Calculated properties

Within RPBE//r2SCAN+rVV10, the etch step (*Si)GeH2F + H2O(g) → *SiH + GeH2F(OH)(g) (H2O breaking the last Ge-Si back bond) on (111)-oriented silicon in which every top surface atom carries one H atom (1.15 nm² cell) (remark: r2SCAN+rVV10 missed its lab check on barriers) is found to have an activation barrier relative to the adsorbed reactants of 1.65 eV, a transition-state energy relative to the separated reactants of 1.66 eV and a transition-state energy relative to the adsorbed products of 1.60 eV.
Within r2SCAN+rVV10, barium-doped ZrO2, antipolar orthorhombic phase (Pbca), 3.12% of cation sites doped, 1.56% of oxygen sites vacant as compensation (clamped to the polar phase's (001) plane at -1% biaxial strain, in its own lowest orientation, one quasi-random Zr31BaO63 cell) is found to have a V per cation of 33.73 Å^3 and a (σ_xx + σ_yy)/2 with z along the plane normal, tensile positive of -2.9 GPa.
Within PBE0-D3(BJ)//ωB97X-D3(BJ), gas-phase negative ion formation via e⁻ + CF3Cl → CF2Cl⁻ + F (remark: not checked against measurements) is found to have a thermodynamic threshold energy at 0 K of 3.29 eV.
The band of the bend of CH bonded to two C and Hf (mixed with the C-C stretch of CH bonded to two C and Hf; the 3rd highest in wavenumber of 5 such; 2 modes per cell) at the reacting site before the step O-H* + O-Hf(C5H5)(NMe2)2* → (O)2Hf(C5H5)(NMe2)* + HNMe2 (earlier: HfCp(NMe2)3 binds at O-H and loses NMe2 as HNMe2) on amorphous SiO2 surface with 4.1 OH groups per nm² (1.5 nm² cell) was studied in GGA-PBEsol (remark: not checked against measurements; one small patch, and a learned potential made the glass; rough, from few k-points), where its I_IR per cell (in-plane, x + y) equals 27 km/mol.